{"compound": "Pt(111) (clean surface)", "system": "ordered monolayer of the phosphonic acid C12H24F3O3P (R-PO(OH)2 → RPO3H* + ½ H2, R = 12,12,12-trifluorododecyl), 3.75 molecules per nm², 1 per cell", "method": "BEEF-vdW on rev-vdW-DF2 geometries", "remark": "this kind of calculation missed its lab check; such changes were mostly too negative", "Φ_coated − Φ_uncoated [eV]": -0.66}